Simulation summary

With r²SCAN+rVV10, we obtain for indium-doped zinc blende AlN, 4.17 at.% on the cation sublattice (no applied stress, one SQS realization with cell contents Al46In2N48) a volume per cation site of 21.15 Å^3. Calculations on In diffusion by exchange with a vacancy in scandium trialuminide (Al3Sc) [Pm-3m] (at an Al lattice site with a paired Al vacancy, rich limits bounded by the pure elements or by spontaneously forming vacancies, no competing compounds included) with optB86b-vdW on r²SCAN geometries (remark: the same calculation in r2SCAN missed its lab check; diffusion in real samples may be far faster) yield a diffusion activation energy at the equilibrium vacancy concentration under Al-rich conditions of 2.28 eV and a diffusion activation energy at the equilibrium vacancy concentration under Sc-rich conditions of 1.64 eV.